Computed values

Formula & Symmetry & Method & Theoretical bandgap [eV] \\
\hline
AgZnAuSiTe4 & I-4 & hybrid DFT (HSE06) & 0.98 \\